Formula & Case & Method & Remark & d$_{min}$(N_ads-Hf_surf) [Å] & Largest Δd(N-H) on adsorption [Å] \\
\hline
NH2 adsorbed on bare amorphous HfO2 & coverage 0.84 per nm², intact & r²SCAN+rVV10 & one small patch, and a learned potential made the glass & 2.24 & -0.012 \\